Simulation summary

| crystal | space group | theory | result |
|---|---|---|---|
| YBi2SbTe6 | C2/m, No. 12 | r²SCAN+rVV10 | calculated smallest direct gap 0.98 eV |
| GaSi2 | Pmna, No. 53 | r²SCAN | volume 20.1 A^3/atom |